DFT results

Hg4SSe2Te (space group R3m), -0.75% biaxial strain in the (10-10) plane / DFT-r2SCAN (remark: doubtful: the k-mesh, or the interpolation on it, may be too coarse) / shortest Te–neighbor distance in the first coordination shell: 2.777 Å
monoclinic niobium ditelluride / DFT-r2SCAN / shortest Te–neighbor distance in the first coordination shell: 2.675 Å / longest center-to-vertex distance in the Te coordination polyhedron: 2.932 Å